First-principles data

At the r²SCAN level, orthorhombic LiAg7Cr8Hf8S32 (Fmm2) shows a volume of 20.3 Å³ per atom.
According to the study of a defect (r2SCAN+rVV10, against HSE06's band edges), the point defect Ag_i in monoclinic Ag2HgGeTeSe3 (Cm) has a defect's formation energy in mid-gap, under the growth that favours it of 0.41 eV and an interstitial's formation energy in mid-gap, from its element of 0.38 eV.